First-principles data

- the gas-phase dissociative electron attachment e⁻ + SiMe3(OiPr) → SiMe3⁻ + OiPr: B2GP-PLYP-D3(BJ)//ωB97X-D3(BJ) (remark: not checked against measurements) thermochemical onset at 0 K 4.35 eV
- the gas-phase dissociative ionization e⁻ + InMe2(O2CH) → InMe2⁺ + O2CH + 2 e⁻: B2GP-PLYP-D3(BJ)//ωB97X-D3(BJ) (remark: not checked against measurements) thermochemical onset at 0 K 10.61 eV
- the gas-phase dissociative electron attachment e⁻ + BEtCl2 → BEtCl⁻ + Cl: CCSD(T)//ωB97X-D3(BJ) (remark: not checked against measurements) thermochemical onset at 0 K 4.42 eV
- gas-phase dissociative ionization e⁻ + CH2=C=CH2 → CH2C≡CH + H⁺ + 2 e⁻, parent molecule: allene: ωB97M-V//ωB97X-D3(BJ) thermochemical onset at 0 K 17.33 eV
- gas-phase dissociative electron attachment e⁻ + RhCp(CO)(PF3) → RhCp(CO) + PF3⁻: r2SCAN-D4//ωB97X-D3(BJ) (remark: not checked against measurements; a ground state's spin is unsure) thermochemical onset at 0 K 2.75 eV
- reaction SiCl2BrI(g) + e⁻ → SiClBrI⁺(g) + Cl⁻(g) + e⁻: CCSD(T)//ωB97X-D3(BJ) (remark: not checked against measurements) thermochemical onset at 0 K 8.45 eV
- the gas-phase ion-pair formation e⁻ + IrCp(py) → Ir(py)⁺ + Cp⁻ + e⁻, py: pyridine: ωB97M-V//ωB97X-D3(BJ) (remark: not checked against measurements) thermochemical onset at 0 K 9.69 eV
- gas-phase dissociative ionization e⁻ + nBuSH → nBu⁺ (rearranged) + SH + 2 e⁻, parent molecule: 1-butanethiol: r2SCAN-D4//ωB97X-D3(BJ) (remark: not checked against measurements) thermochemical onset at 0 K 10.00 eV
- gas-phase dissociative ionization e⁻ + HfCp → Hf + Cp⁺ + 2 e⁻: B2GP-PLYP-D3(BJ)//ωB97X-D3(BJ) (remark: not checked against measurements; spin-contaminated; an atom's spin-orbit lowering may be too small) thermochemical onset at 0 K 12.50 eV
- the gas-phase dissociative ionization e⁻ + Ir(cod) → Ir + cod⁺ + 2 e⁻, cod: 1,5-cyclooctadiene: r2SCAN-D4//ωB97X-D3(BJ) (remark: not checked against measurements; includes a large, rough spin-orbit shift) thermochemical onset at 0 K 11.79 eV
- gas-phase electron–HOCl collision process yielding the OH⁺ fragment ion, a neutral Cl atom and 2 free electrons: ωB97M-V//ωB97X-D3(BJ) (remark: not checked against measurements) thermochemical onset at 0 K 15.35 eV
- gas-phase dissociative electron attachment e⁻ + AuMe → Au⁻ + CH3: r2SCAN-D4//ωB97X-D3(BJ) (remark: not checked against measurements) thermochemical onset at 0 K 0.44 eV
- gas-phase dissociative ionization e⁻ + Mo(CO)(PMe3) → Mo(PMe3)⁺ + CO + 2 e⁻: r2SCAN-D4//ωB97X-D3(BJ) (remark: not checked against measurements) thermochemical onset at 0 K 6.86 eV
- dissociative electron attachment to gas-phase As(O)H2 yielding As(O)H⁻ + H: ωB97M-V//ωB97X-D3(BJ) (remark: not checked against measurements) thermochemical onset at 0 K 0.33 eV
- gas-phase electron-impact dissociative ionization ScCl3(NH3) + e⁻ → Cl⁺ + ScCl2(NH3) + 2e⁻: PBE0-D3(BJ)//ωB97X-D3(BJ) (remark: not checked against measurements) thermochemical onset at 0 K 18.20 eV
- reaction SiF3(g) + e⁻ → SiF2⁺(g) + F⁻(g) + e⁻: CCSD(T)//ωB97X-D3(BJ) (remark: not checked against measurements) thermochemical onset at 0 K 11.92 eV
- electron-impact ion-pair formation from gas-phase MoBr2(CO) producing MoBr2⁻ and CO⁺: PBE0-D3(BJ)//ωB97X-D3(BJ) (remark: not checked against measurements) thermochemical onset at 0 K 12.64 eV
- the gas-phase dissociative electron attachment e⁻ + Se(SiH3) → Se + SiH3⁻: B2GP-PLYP-D3(BJ)//ωB97X-D3(BJ) (remark: not checked against measurements) thermochemical onset at 0 K 1.88 eV
- the gas-phase dissociative electron attachment e⁻ + CoO(OH)2 → Co(OH)2 + O⁻: r2SCAN-D4//ωB97X-D3(BJ) (remark: not checked against measurements) thermochemical onset at 0 K 1.98 eV
- Cl⁻ production by DEA to gas-phase CoCl2(OH) with CoCl(OH) as the neutral fragment: PBE0-D3(BJ)//ωB97X-D3(BJ) (remark: not checked against measurements) thermochemical onset at 0 K -1.38 eV
- gas-phase ion-pair formation e⁻ + TaF4(NHtBu) → TaF3(NHtBu)⁺ + F⁻ + e⁻: B2GP-PLYP-D3(BJ)//ωB97X-D3(BJ) (remark: not checked against measurements) thermochemical onset at 0 K 9.01 eV
- electron-impact ion-pair formation from gas-phase AgCl(PH3) producing AgCl⁻ and PH3⁺: r2SCAN-D4//ωB97X-D3(BJ) (remark: not checked against measurements) thermochemical onset at 0 K 9.51 eV
- dissociative (e,2e) ionization of gas-phase MgCl(OH) to OH⁺ and neutral MgCl: PBE0-D3(BJ)//ωB97X-D3(BJ) (remark: not checked against measurements) thermochemical onset at 0 K 17.33 eV
- the gas-phase dissociative electron attachment e⁻ + Ru(acac)(cod) → Ru(acac)⁻ + cod, acac: acetylacetonato, cod: 1,5-cyclooctadiene: r2SCAN-D4//ωB97X-D3(BJ) (remark: not checked against measurements) thermochemical onset at 0 K 3.39 eV
- gas-phase ion-pair formation e⁻ + MeNHNH2 → CH3NNH2⁺ + H⁻ + e⁻, parent molecule: methylhydrazine: PBE0-D3(BJ)//ωB97X-D3(BJ) (remark: not checked against measurements) thermochemical onset at 0 K 9.64 eV
- the gas-phase dissociative electron attachment e⁻ + GeMe2(NH2)2 → GeMe2(NH2)⁻ + NH2: r2SCAN-D4//ωB97X-D3(BJ) (remark: not checked against measurements) thermochemical onset at 0 K 2.35 eV
- F⁻ production by DEA to gas-phase SiF3Cl with SiF2Cl as the neutral fragment: B2GP-PLYP-D3(BJ)//ωB97X-D3(BJ) (remark: not checked against measurements) thermochemical onset at 0 K 3.47 eV
- gas-phase dissociative electron attachment e⁻ + Fe(CO)4(CNMe) → Fe(CO)3(CNMe)⁻ + CO, CNMe: methyl isocyanide: ωB97M-V//ωB97X-D3(BJ) (remark: not checked against measurements; the double hybrid and the other functionals disagree) thermochemical onset at 0 K -0.01 eV
- gas-phase dissociative electron attachment e⁻ + ZnMe(StBu) → ZnMe + StBu⁻: PBE0-D3(BJ)//ωB97X-D3(BJ) (remark: not checked against measurements) thermochemical onset at 0 K 1.48 eV
- the gas-phase dissociative electron attachment e⁻ + FeI2(CO) → FeI(CO) + I⁻: PBE0-D3(BJ)//ωB97X-D3(BJ) (remark: not checked against measurements) thermochemical onset at 0 K -0.75 eV
- gas-phase dissociative electron attachment e⁻ + MoCpH → MoH⁻ + Cp: B2GP-PLYP-D3(BJ)//ωB97X-D3(BJ) (remark: not checked against measurements; a ground state's spin is unsure; spin-contaminated) thermochemical onset at 0 K 2.93 eV
- Cl⁻ production by DEA to gas-phase HfCl3I with HfCl2I as the neutral fragment: ωB97M-V//ωB97X-D3(BJ) (remark: not checked against measurements) thermochemical onset at 0 K 1.63 eV